Computed values

At the PBEsol, from the optical spectrum level, Hf₃InC (space group Pm3̄m) (wavelength: 633, thickness: 10) shows a plasma energy of the free electrons of 3.43 eV.

At the r2SCAN, from the optical spectrum level, SrMg2Pd2 (space group I4/mmm) shows a plasma energy of the free electrons of 5.29 eV.

At the r2SCAN, from the optical spectrum level, Li₂Pt₃Al₆ (space group P3̄m1) shows a plasma energy of the free electrons of 6.73 eV.

At the r2SCAN, from the optical spectrum level, Sr₃Cu₃Zn (space group R3m) shows a plasma energy of the free electrons of 4.05 eV.

At the r2SCAN, from the optical spectrum level, Ta₂WRu (space group Fm3̄m) shows a plasma energy of the free electrons of 3.85 eV.

According to r2SCAN+rVV10, from the optical spectrum, Na₈PdBi₇Sb₂ (space group Pm) (wavelength: 633, thickness: 10) has a plasma energy of the free electrons of 6.14 eV.

According to PBEsol, from the optical spectrum, CaB₃C₃ (space group P6̄2m) (wavelength: 532, thickness: 10) has a plasma energy of the free electrons of 4.40 eV.

According to r2SCAN, from the optical spectrum, zinc carbide (ZnC₂) (space group P6̄m2) (wavelength: 633, thickness: 10) has a plasma energy of the free electrons of 5.06 eV.

At the r2SCAN, from the optical spectrum level, Sc₂Zr₂N₂S₃ (space group R3̄m) shows a plasma energy of the free electrons of 2.01 eV.

According to r2SCAN+rVV10, from the optical spectrum, KTaNbO5 (space group Amm2) has a plasma energy of the free electrons of 3.79 eV.

At the r2SCAN, from the optical spectrum level, SrPa₂Pt₃P₃ (space group P6̄m2) (wavelength: 633, thickness: 10) shows a plasma energy of the free electrons of 1.35 eV.

At the PBEsol, from the optical spectrum level, sodium auride (NaAu) (space group P6₃/mmc) (wavelength: 633, thickness: 10) shows a plasma energy of the free electrons of 5.60 eV.

According to PBE, from the optical spectrum, CaYAu₂ (space group Fm3̄m) (wavelength: 633, thickness: 10) has a plasma energy of the free electrons of 5.85 eV.

According to r2SCAN, from the optical spectrum, Pd₂Sb (space group I4/mmm) has a plasma energy of the free electrons of 5.36 eV.

According to r2SCAN+rVV10, from the optical spectrum, Li₂InSn (space group P4/mmm) has a plasma energy of the free electrons of 8.25 eV.

According to r2SCAN+rVV10, from the optical spectrum, Ba3N4 (space group C2) has a plasma energy of the free electrons of 3.66 eV.